DFT results

r2SCAN with HSE06 band edges predicts that an As dopant on a S site (AsS) in IrSbS (space group Pbca, #61) (at the chemical potential limit most favorable to the defect) has a midgap formation energy of 0.58 eV. r2SCAN with HSE06 band edges gives a vacant N site (VN) in c-Zr3N4 (space group I-43d, #220) (in equilibrium with the host's decomposition products) (remark: further charges may be stable) a midgap formation energy of 1.87 eV.